We ran PET-OMat-S (machine-learned potential) on Ga5AlP4As2 in P3m1 (-1% uniaxial strain along [11-20]) and found that its volume per atom is 22.0 Å³ per atom.